Computed values

With r2SCAN+rVV10, we obtain for the Ruddlesden-Popper phase Sr₄Ti₃O₁₀ with 2 Sn substituted for Ti in a cell of 2 formula units (lowest arrangement found, stress-free, space group Cmce) (remark: not checked against measurements; the Ruddlesden-Popper cell can't hold tilts that may lower it; functionals give different space groups) an average Sr bond length of 2.694 Å, a min. Sr bond length of 2.467 Å, an effective coordination number (ECN) of strontium of 9.5, a maximum displacement of strontium atoms from their ideal sites of 0.12 Å, an average Ti bond length of 1.960 Å and a min. Ti bond length of 1.938 Å.
Calculations on the Ruddlesden-Popper phase Sr₅Sn₄O₁₃ (stress-free, space group Cmc21) with r2SCAN+rVV10 (remark: not checked against measurements) yield an average Sr bond length of 2.654 Å, a min. Sr bond length of 2.423 Å, an effective coordination number (ECN) of strontium of 7.8, a maximum displacement of strontium atoms from their ideal sites of 0.16 Å, an average Sn bond length of 2.055 Å and a min. Sn bond length of 2.044 Å.